When the reaction O-H* + HfCl4 → O-HfCl3* + HCl at a full inhibitor layer of butanethiol (bound by BuSH → C4H9S* + H*; 0.7 per nm²) on dried amorphous SiO2, with strained, exposed Si and 1.4 free OH per nm² (1.45 nm² cell, gas at 10 Pa) is calculated with transition-state theory on ωB97M-V//r2SCAN+rVV10 (remark: not checked against measurements; one patch of a glass that a learned potential made; the slab has a lower form; with estimated vibrations), the Arrhenius activation energy referenced to the adsorbed state at 250 °C is 0.92 eV, the log k (base 10, k in s⁻¹) for the surface reaction from the adsorbed state at 250 °C is 4.3, the log10(k_rev/s⁻¹) at 250 °C is 10.8 and the log10 of the reaction probability per impingement at T = 250 °C is -2.1.

We ran transition-state theory on rev-vdW-DF2//r2SCAN+rVV10 on the reaction HfCl4 → HfCl3* + Cl* on Ru(10-10) (clean surface) (surface cell area 0.92 nm², p = 10 Pa) (remark: this method missed its lab check on sticking probabilities; its electronic state is in doubt; r2SCAN+rVV10's magnetism here may be an artefact) and found that its Arrhenius activation energy referenced to the adsorbed state at 250 °C is 0.23 eV, its log k (base 10, k in s⁻¹) for the surface reaction from the adsorbed state at 250 °C is 10.6, its log10(k_rev/s⁻¹) at 250 °C is 11.4 and its log10 of the gross forward rate per site in s⁻¹ at 250 °C, not corrected for the reverse reaction is 4.1.

We ran transition-state theory on r2SCAN+rVV10 on the reaction N-H* + WF6 → N-WF5* + HF at a full inhibitor layer of acetic acid (bound by AcOH + NH2* → C2H3O2* + NH3; 4.3 per nm²) on a-Si3N4 with an areal density of 4.3 per nm² for NH2 and 4.3 per nm² for NH (surface cell area 1.16 nm², p = 10 Pa) (remark: not checked against measurements; its edge-sharing tetrahedra may be unusually reactive; one patch of a glass that a learned potential made; the slab has a lower form; with estimated vibrations) and found that its Arrhenius activation energy referenced to the adsorbed state at 400 °C is 1.00 eV, its log10 of the attempt frequency for reaction from the adsorbed state in s⁻¹ at 400 °C is 11.4, its log k (base 10, k in s⁻¹) for the surface reaction from the adsorbed state at 400 °C is 3.9, its log10(k_rev/s⁻¹) at 400 °C is 3.0, its Arrhenius activation energy for product desorption into the gas phase at 400 °C is 0.48 eV and its log10 of the pre-exponential of the product desorption step in s⁻¹ at 400 °C is 15.3.

When the reaction [C6H5N]H* + Hf(OiPr)4 → [C6H5N]Hf(OiPr)3* + iPrOH (Hf(OiPr)4 = tetraisopropoxohafnium) at a full inhibitor layer of aniline (bound by aniline → C6H6N* + ½ H2; 2.0 per nm²) on W(110) (clean surface) (surface cell area 1.48 nm², p = 10 Pa) is calculated with transition-state theory on r2SCAN+rVV10 (remark: not checked against measurements; with estimated vibrations), the Arrhenius activation energy referenced to the adsorbed state at 250 °C is 0.66 eV, the log10 of the attempt frequency for reaction from the adsorbed state in s⁻¹ at 250 °C is 13.1, the log k (base 10, k in s⁻¹) for the surface reaction from the adsorbed state at 250 °C is 6.8, the log10(k_rev/s⁻¹) at 250 °C is 11.7 and the log10 of the reaction probability per impingement at T = 250 °C is 0.0.

When the reaction [C4H9O3P]H* + Ru(EtCp)2 → [C4H9O3P]Ru(EtCp)* + EtCpH (Ru(EtCp)2 = bis(ethylcyclopentadienyl)ruthenium) at a full inhibitor layer of butylphosphonic acid (bound by BuPO3H2 + OH* → PC4H10O3* + H2O; 5.4 per nm²), less one molecule per cell, on amorphous Al2O3 surface bearing 7.2 OH groups per nm² (surface cell area 1.11 nm², p = 10 Pa) is calculated with transition-state theory on ωB97M-V//r2SCAN+rVV10 (remark: not checked against measurements; one patch of a glass that a learned potential made; the reference layer relaxed to a lower form; the slab has a lower form; with estimated vibrations), the Arrhenius activation energy referenced to the adsorbed state at 250 °C is 2.69 eV, the log k (base 10, k in s⁻¹) for the surface reaction from the adsorbed state at 250 °C is -14.0, the log10(k_rev/s⁻¹) at 250 °C is 4.7, the Arrhenius activation energy for product desorption into the gas phase at 250 °C is 0.51 eV, the log10 of the rate coefficient for desorption of the gaseous product in s⁻¹ at 250 °C is 12.0 and the log10 of the reaction probability per impingement at T = 250 °C is -23.4.

We ran transition-state theory on rev-vdW-DF2//r2SCAN+rVV10 on the reaction Ru(EtCp)2 → C14H17Ru* + H* (by C-H scission; Ru(EtCp)2 = bis(ethylcyclopentadienyl)ruthenium) at a full inhibitor layer of 1,3-dimethylimidazol-2-ylidene (bound by IMe → C5H7N2* + ½ H2; 3.4 per nm²) on bare Cu(111) (1.48 nm² cell, gas at 10 Pa) (remark: not checked against measurements; an unconfirmed saddle; the inhibitors move aside, over an unknown barrier; with estimated vibrations) and found that its Arrhenius activation energy referenced to the adsorbed state at 250 °C is 2.42 eV, its log k (base 10, k in s⁻¹) for the surface reaction from the adsorbed state at 250 °C is -9.4, its log10(k_rev/s⁻¹) at 250 °C is 9.5 and its log10 of the reaction probability per impingement at T = 250 °C is -22.9.

We ran transition-state theory on r2SCAN+rVV10 on the reaction C5H4N* + H2 → pyridine + H* at a full inhibitor layer of pyridine (bound by pyridine → C5H4N* + ½ H2; 4.5 per nm²) on clean TiN(100) (surface cell area 1.78 nm², p = 10 Pa) (remark: this method missed its lab check on layers' densities and losses) and found that its Arrhenius activation energy referenced to the adsorbed state at 250 °C is 0.56 eV, its log10 of the attempt frequency for reaction from the adsorbed state in s⁻¹ at 250 °C is 12.2, its log k (base 10, k in s⁻¹) for the surface reaction from the adsorbed state at 250 °C is 6.8, its log10(k_rev/s⁻¹) at 250 °C is 4.7, its Arrhenius activation energy for product desorption into the gas phase at 250 °C is 1.18 eV and its log10 of the pre-exponential of the product desorption step in s⁻¹ at 250 °C is 17.5.

When the reaction [C5H7O2]* + HfCp2Cl2 → Cl* + [C5H7O2]Hf(C5H5)2Cl* (HfCp2Cl2 = dichlorobis(cyclopentadienyl)hafnium) at a full inhibitor layer of acetylacetone (enol) (bound by Hacac + OH* → C5H7O2* + H2O; 3.3 per nm²), less one molecule per cell, on amorphous HfO2 surface bearing 6.7 OH groups per nm² (surface cell area 1.19 nm², p = 10 Pa) is calculated with transition-state theory on optB88-vdW//r2SCAN+rVV10 (remark: not checked against measurements; one patch of a glass that a learned potential made; with estimated vibrations), the Arrhenius activation energy referenced to the adsorbed state at 250 °C is 1.08 eV, the log k (base 10, k in s⁻¹) for the surface reaction from the adsorbed state at 250 °C is 3.0, the log10(k_rev/s⁻¹) at 250 °C is 8.2 and the log10 of the gross forward rate per site in s⁻¹ at 250 °C, not corrected for the reverse reaction is -3.5.